Simulation summary

Calculations on the elementary step SiH3Cl* → SiH3* + Cl* on NbSi2(10-12) (Si termination) with CH3 pre-adsorbed at 7.8 per nm² (slab area 1.53 × 10⁻¹⁴ cm² per cell) with rev-vdW-DF2 (remark: the barrier may be too high, as the path starts above the reactants' lowest state; the surface itself rearranges; the layer rearranges into a higher form than its reference, and a lower one may exist; may include a further rebuilding of the surface; the barrier may be too low, as DFT didn't follow the whole path) yield a Si-Cl distance in the transition state (breaking bond) of 2.69 Å, a magnitude of the transition state's imaginary frequency (rigid slab) of 50 cm-1, a net Bader charge on the adsorbate in the transition state of -0.97 e and a zero-point correction to the forward barrier of -0.03 eV.
With rev-vdW-DF2, we obtain for the decomposition of Si2Cl6* to SiCl2SiCl3* + Cl* over Co/Si-terminated CoSi(100) in the presence of coadsorbed PF3 (3.4 nm⁻²) (slab area 1.17 × 10⁻¹⁴ cm² per cell) a Si-Cl distance in the transition state (breaking bond) of 3.10 Å, a magnitude of the transition state's imaginary frequency (rigid slab) of 68 cm-1, a net Bader charge on the adsorbate in the transition state of -0.64 e and a zero-point correction to the forward barrier of -0.01 eV.
Calculations on the elementary step SiCl4* → SiCl3* + Cl* on the Cl-precovered (9.0 per nm²) Si-terminated CoSi2(111) surface (slab area 1.12 × 10⁻¹⁴ cm² per cell) with rev-vdW-DF2 (remark: the barrier may be too high, as the path starts above the reactants' lowest state; the saddle has no imaginary mode on a rigid slab; the surface itself rearranges; the layer rearranges into a higher form than its reference, and a lower one may exist; may include a further rebuilding of the surface; the saddle is mainly another motion than the bond's breaking) yield a Si-Cl distance in the transition state (breaking bond) of 3.23 Å, a net Bader charge on the adsorbate in the transition state of -0.67 e and a zero-point correction to the forward barrier of -0.02 eV.